{"compound": "SnGaRh₄Ba₂", "space_group": "P3̄m1, #164", "method": "r2SCAN+rVV10", "density [g/cm³]": 7.54, "energy above competing phases [meV/atom]": 65, "cohesive energy [eV/atom]": 4.76, "states at Fermi level [per eV per atom]": 0.35}
{"compound": "Pb₂RhLa", "space_group": "Cmcm, #63", "method": "r2SCAN", "density [g/cm³]": 10.78, "energy above competing phases [meV/atom]": 0, "cohesive energy [eV/atom]": 4.37, "states at Fermi level [per eV per atom]": 0.40}
{"compound": "Tl2Sb2S", "space_group": "R3m", "method": "r2SCAN+rVV10", "formation energy [eV/atom]": -0.22}
{"compound": "Be₂LiKH₆", "space_group": "C2, #5", "method": "r2SCAN", "formation energy [eV/atom]": -0.29}